{"formula": "O2 interstitial in amorphous In-Zn oxide with a cation ratio of In:Zn = 5:1", "xc": "DD-PBE0", "remark": "a learned potential made the glass; not checked against measurements, and a related check on crystals missed", "site-to-site spread (1σ) in the 0/-2 transition level for sites next to voids [eV]": 0.19, "site-to-site spread (1σ) in the 0/-1 transition level for sites next to voids [eV]": 0.26, "site-to-site spread (1σ) in the -1/-2 transition level for sites next to voids [eV]": 0.27}
{"formula": "O2 interstitial in amorphous In-Zn oxide with a cation ratio of In:Zn = 1:2", "xc": "DFT (r2SCAN)", "remark": "a learned potential made the glass; not checked against measurements, and a related check on crystals missed", "site-to-site spread (1σ) in the 0/-2 transition level for sites next to voids [eV]": 0.12, "site-to-site spread (1σ) in the 0/-1 transition level for sites next to voids [eV]": 0.15, "site-to-site spread (1σ) in the -1/-2 transition level for sites next to voids [eV]": 0.27}